| compound | space group | case | method | remark | result |
|---|---|---|---|---|---|
| MoSi₃C₄ | Cm | (010)-oriented surface, 4.6 Å thick film | HISS | doubtful | electron affinity 4.46 eV |
| Sr₂Ag₃ZnAl₄ | P4̄m2 | - | GGA-PBEsol | - | formation energy -0.27 eV per atom |